We ran mTASK on Ba2KSbO [P4/mmm] and found that its electron effective mass is 0.26 m_0.

We ran r2SCAN+D3(BJ) on NbLaMg2O6 [R3] (remark: doubtful) and found that its electron effective mass is 2.77 m_0.

When Na2KPS4 [I-42m] is calculated with PBEsol, the electron effective mass is 0.69 m_0.

When AuAg2LiNa2C6 [C2] is calculated with r²SCAN (remark: doubtful), the electron effective mass is 0.37 m_0.

When BiInK2I6 [R3] is calculated with PBEsol, the electron effective mass is 0.28 m_0.

When MgHg2BeTe4 [I-4] is calculated with r²SCAN, the electron effective mass is 0.12 m_0.

We ran SCAN+rVV10 on AuBa2As [R-3m] and found that its electron effective mass is 0.27 m_0.

We ran HISS on HgZn3Ca4As4 [P1] and found that its electron effective mass is 0.33 m_0.

When AlB3SbAs3 [Pm] is calculated with SCAN (remark: doubtful), the electron effective mass is 0.29 m_0.

When SnCaCu2SSe3 [Cm] is calculated with r2SCAN+rVV10, the electron effective mass is 0.17 m_0.

When ZnCd3Te4 [P3m1] is calculated with PBEsol, the electron effective mass is 0.07 m_0.

We ran r²SCAN on Mg6CaBa2Sb6 [P-31m] and found that its electron effective mass is 0.33 m_0.